| compound | system | functional | remark | result |
|---|---|---|---|---|
| amorphous InGaZnO4 generated with a cooling rate of 3 K/ps | O atom (bonded to 1 In, 1 Ga and 1 Zn; 2.98 Å from the defect) at an O vacancy with one H 3.6 Å away (charge -1; as H on metal; the missing O was bonded to 2 In and 1 Zn; the metals nearest to the vacant site are Zn at 1.4 Å, Ga at 1.5 Å, In at 2.4 Å, Zn at 2.9 Å and Zn at 3.5 Å) | r²SCAN | not checked against measurements; a learned potential made the glass; metals trap two of the electrons, and in HSE06 such forms are almost never as stable as charge +1; without the cell's charged background, about 0.2 eV higher per unit of positive charge; with the core hole its sign may differ | initial-state O 1s binding-energy shift (relative to its element's mean in the defect-free film) 0.22 eV; initial-state O 1s binding-energy shift (relative to the same atom without the defect) 0.22 eV |
| hydroxylated rutile SnO2(110) bearing 4.7 terminal and 4.7 bridging OH nm⁻², in which Br has replaced 4.7 OH nm⁻² | 1.29 nm² cell | RPBE//r2SCAN+rVV10 | sensitive to the slab's thickness | shift of the vacuum level from the unmodified surface (against the potential deep in the slab) 0.25 eV |